{"formula": "CoNiBr₄", "case": "nanosheet", "xc": "vdW-DF-cx", "net moment [μB/atom]": 0.82}
{"formula": "hexagonal close-packed osmium", "case": "+2% [112̄0] uniaxial strain", "xc": "DFT-PBE", "density of states within about 0.2 eV of the Fermi level [states/eV per atom]": 0.579, "mean Fermi velocity [10⁵ m/s]": 7.887}